First-principles data

FePdPt2 (P4/mmm) (-0.75% uniaxial strain parallel to [110]) was studied in N12, where its DOS within ~0.2 eV of E_F equals 1.156 states/eV per atom, its maximum local spin moment equals 3.032 μB, its strain-induced change in total energy equals 0.681 meV per atom and its uniaxial stress (tension positive) equals -2.009 GPa.